First-principles data

defect chalcopyrite zinc thiogallate by r2SCAN meta-GGA => shear modulus μ 31.9 GPa, Young's modulus E 79 GPa